DFT results

r²SCAN + transition-state theory predicts that hydrogen interstitial in a-InGaZnO4 (independent structural model 6 with 168 atoms) (remark: a learned potential made the glass; the activation energy is too high, to judge by measurements) has a log10 of the defect's diffusivity in cm²/s (charge +1, at 100 °C) of -20.1, a log10 of the defect's diffusivity in cm²/s (charge +1, at 200 °C) of -16.2, a log10 of the defect's diffusivity in cm²/s (charge +1, at 300 °C) of -13.7 and a log10 of the defect's diffusivity in cm²/s (charge +1, at 400 °C) of -11.9.